DFT results

According to rev-vdW-DF2, SiCl adsorbed on the Si-terminated Mo$_3$Si(110) surface precovered with 14.8 Si atoms/nm² (in-plane cell area 1.35 nm²) (remark: the layer has a lower arrangement that the search missed) has a shortest adsorbate-surface Si-Si bond length of 2.38 angstrom and a Si-Cl bond length of the adsorbed species of 2.09 angstrom.

According to RPBE on rescaled r2SCAN geometries, the substitutional In-Ni pair (both on Ag sites) in Ag (Fm$\bar{3}$m) (supercell of 108 sites, pair distance 2.76 Å, ideal sites 2.90 Å apart, 4 shared host neighbours) (remark: the same calculation in r2SCAN missed its lab check on indium's pairs in Cu and Ag) has a binding energy of the complex (positive if association is favoured) of 0.080 eV.